With rVV10, we obtain for InSe [C2/m] a calculated band gap Eg of 0.3 eV. In the lab, InSe (phase not stated) shows a band gap of 1.3 eV (300 K).